Computed values

compound & space group & case & method & remark & result \\
\hline
Ti$_2$CoCu & #123 & (100) biaxial strain, ε$_∥$ = +2%, ε$_⊥$ = 0 & EAM (force field) & - & ΔE vs. the undeformed cell 8.373 meV atom⁻¹; average in-plane stress (tensile positive) 4.437 GPa \\
CoAgAl$_2$ & #123 & -2% equibiaxial strain in (001) & PBEsol & doubtful & ΔE vs. the undeformed cell 4.156 meV atom⁻¹ \\